Simulation summary

Compound & System & Theory & Remark & Hf 4f7/2 BE (vs. E$_{vac}$ of the adsorbate-free surface, one-point calibration to experiment) [eV] \\
\hline
HfO$_2$($\bar{1}$11) (monoclinic, hydroxylated, 2.3 terminal OH nm⁻² + 2.3 bridging OH nm⁻²) & surface Hf atom (bonded to 6 O, and to N of the adsorbate; 1.6 Å below the adsorbate-free surface's top heavy atom) beside the adsorbed product of the step O-Ta(NMe2)4* + H2O → O-Ta(NMe2)3(OH)* + HNMe2 (earlier: Ta(NMe2)5 binds at O-H and loses NMe2 as HNMe2), adsorption density 0.76 nm⁻² & PBEsol ΔSCF on r2SCAN+rVV10 geometries & its lab check passed, but had no case like this; its calibration, in a metal, may not carry over; the product may have lower forms; less sure for a transition metal in a compound & 20.87 \\